First-principles data

| formula | space group | system | functional | distance between the film's outermost nuclei [Å] | shortest distance between two atoms [Å] |
|---|---|---|---|---|---|
| rock-salt NiH(001) surface | - | 5.6 Å thick film | DFT (PBE) | 4.048 | 1.783 |
| VMoH | Cm | (010) surface, 7.9 Å film | DFT (PBE) | 6.997 | 1.752 |